Computed values

According to HSE06 ΔSCF on r²SCAN+rVV10 geometries, a surface In atom (bonded to 5 O, and to N of the adsorbate; 1.2 Å below the adsorbate-free surface's top heavy atom) beside the adsorbed product of the step OH* + aniline → NHPh* + H2O on hydroxylated cubic bixbyite In$_2$O$_3$(111) (3.4 bridging OH/nm²) (adsorption density 0.56 nm⁻²) (remark: the product may have lower forms) has an indium 3d5/2 core-electron binding energy shift (ΔCEBE) from the same level in the substrate of 0.12 eV.
At the PBEsol + Landauer transport level, W at the Σ3 (112)[1-10] symmetric tilt grain boundary (coherent twin) in bcc Mo (substituting for Mo, 1.37 solute atoms per nm²) (remark: the same calculation in r2SCAN missed its lab check on pure metals' clean boundaries; the solute hardly binds there; the solute's site lies off the boundary plane; may not be converged) shows an excess specific resistance relative to the clean boundary of 0.006 fΩ m², an areal resistance of 0.654 fΩ m², a mean electron reflectance of 44.8 % and a Landauer conductance per unit cross-sectional area of 0.6848 ×10¹⁵ S/m².
According to RPBE//r²SCAN+rVV10, the etch step (*O)3Si(OH) + H2O(g) → (*O)2Si(OH)2 + *OH (H2O breaking the Si-O back bond, with a neighbouring group of the surface as the proton's relay) on a-SiO$_2$ with 4.1 surface OH sites per nm² (Si site with initial Si-O bond lengths of 1.59, 1.62, 1.64 and 1.65 Å, cleavage of the 1.65 Å bond, 1.45 nm² surface cell) (remark: r2SCAN+rVV10 missed its lab check on barriers; a higher saddle may lie on the way; one patch of a glass that a learned potential made; one site of one small amorphous model; the surface is metastable, as it has a lower form) has an E$_a$ (from the adsorbed state) of 1.74 eV, a transition-state energy minus the sum of the isolated reactant energies of 1.39 eV and an energy barrier for the reverse reaction of 1.90 eV.
According to r²SCAN ΔSCF on r²SCAN+rVV10 geometries, an O atom (bonded to H and C, and to Al of the surface) of intact adsorbed iPrOH on bare NiAl (110) substrate (adsorption density 1.08 nm⁻²) (remark: not checked against measurements) has a core-level O 1s binding-energy shift (relative to O bonded to H and C in gaseous iPrOH, after adding the adsorbate-free surface's work function) of -0.04 eV, an initial-state part of the O 1s shift (relative to O bonded to H and C in gaseous iPrOH, after adding the adsorbate-free surface's work function) of 2.85 eV and a final-state (screening) part of the O 1s shift (relative to O bonded to H and C in gaseous iPrOH, after adding the adsorbate-free surface's work function) of -2.89 eV.